Calculated properties

We ran r2SCAN+rVV10 on the (100) surface of Cd4Sb3As (P21) and found that its surface formation energy is 0.5 J/m^2. We ran r²SCAN on the B7BeZr4 (10-11) surface (P6/mmm, No. 191) and found that its surface formation energy is 2.9 J/m^2. We ran r2SCAN+rVV10 on the Al3Ge10P3 (010) surface (Pmm2, No. 25) and found that its surface formation energy is 1.3 J/m^2. When the Be2CdTe3 (001) surface (P42/mnm, No. 136) is calculated with r2SCAN+rVV10, the surface formation energy is 0.4 J/m^2. When the (010) surface of Sc2TiB5 (Cmcm) is calculated with r²SCAN, the surface formation energy is 2.2 J/m^2. We ran r²SCAN on the (001) surface of Te8Se (C2) and found that its surface formation energy is 0.3 J/m^2. When the zinc molybdate (110) surface (I-4, No. 82) is calculated with r²SCAN, the surface formation energy is 0.4 J/m^2. We ran r²SCAN on the BaCaHg4 (20-23) surface (P6/mmm, No. 191) and found that its surface formation energy is 0.6 J/m^2.